DFT results

Q: What does hybrid DFT (HSE06) give for Nb on Zr's site in monoclinic ZrO2 (space group P21/c) (charge 0, spin 1/2, about C1 symmetry, nucleus: Nb with 7 O at 2.00 to 2.27 Å, part of the defect and with the most spin) (remark: transition-metal guests' couplings missed their lab check; much of the isotropic part may be the PAW potential's error; the PAW potential put a test molecule's isotropic part far off; the orbital term is left out, and may be large)?
A: The ⁹³Nb Fermi contact hyperfine coupling a_iso is -248 MHz.

Task: estimate the DD-PBE0 on HSE06 geometries result for a defect pair of Nb on the Hf site and Sn on the Hf site in monoclinic hafnium dioxide (charge -2, spin 1/2, about C1 symmetry, nucleus: Nb with 7 O at 1.95 to 2.28 Å, part of the defect and with the most spin) (remark: transition-metal guests' couplings missed their lab check; much of the isotropic part may be the PAW potential's error; the PAW potential put a test molecule's isotropic part far off; the orbital term is left out, and may be large).
Answer: ⁹³Nb Fermi contact hyperfine coupling a_iso -257 MHz